First-principles data

When SrO (space group P4/nmm) is calculated with PBE+D3(BJ), the electron band mass is 0.38 m0. In experiments on SrO (Fm-3m), the electron mass is 0.77 m_e (polaron, Hall mobility).
We ran GGA-PBE on Al2PAs (space group R3m) (-3% biaxial strain in the (0001) plane) and found that its electron band mass is 0.32 m0.
We ran GGA-PBE on W2ZnMgO8 (space group P2) and found that its electron band mass is 1.72 m0.
We ran LDA on Ag2KPS4 (space group I-42m) and found that its electron band mass is 0.22 m0.
We ran GGA-PBE on PbSi2N4 (space group Cc) and found that its electron band mass is 0.23 m0.
We ran GGA-PBEsol on AlGaCu2O4 (space group Pnnm) and found that its electron band mass is 0.56 m0.
We ran GGA-PBEsol on InB3Al2N6 (space group Cm) and found that its electron band mass is 0.42 m0.
We ran LAK on scandium orthoaluminate (space group Cm) (remark: doubtful) and found that its electron band mass is 1.65 m0.
We ran revPBE on cubic cadmium(II) telluride (+2.4% uniaxial strain along [110]) and found that its electron band mass is 0.07 m0. Measurements on unstrained CdTe (F-43m) find an electron mass of 0.11 m_e (298 K).
We ran WC on Ga3PAsSb (space group Imm2) (remark: doubtful: the gap is so narrow that the bands may be inverted) and found that its electron band mass is 0.02 m0.
We ran GGA-PBEsol on olivine LMP (+3% uniaxial strain along [001]) (remark: not the ground state; doubtful) and found that its electron band mass is 3.87 m0.
We ran GGA-PBEsol on Na4MoWO8 (space group F-43m) (+1.2% uniaxial strain along [110]) (remark: doubtful) and found that its electron band mass is 7.38 m0.
We ran GGA-PBE on SnGeSi2O8 (space group Pmmm) and found that its electron band mass is 0.33 m0.
We ran GLLB-SC on Zn3CaS4 (space group P3m1) and found that its electron band mass is 0.23 m0.
We ran GGA-PBEsol on hexagonal cesium magnesium trichloride (space group P63/mmc) (-0.75% uniaxial strain along [0001]) and found that its electron band mass is 0.37 m0.
We ran rev-vdW-DF2 on PbSiS4 (space group I-4) (at 6 GPa) (remark: doubtful: the gap is so narrow that the bands may be inverted) and found that its electron band mass is 0.31 m0.